Formula; Space group; System; Functional; Density ρ [g/cc]; Mean nearest-neighbour (NN) spacing [angstrom]; Lattice parameter a [angstrom]; Lattice parameter c [angstrom]; Average nearest-neighbor distance around Ga (CN = 12) [angstrom]; Average nearest-neighbor distance around In (CN = 12) [angstrom]
trigonal Hf4InGaC2; P-3m1; periodic 3/3 multilayer; DFT (r2SCAN); 11.37; 2.456; 3.297; 42.95; 3.106; 3.211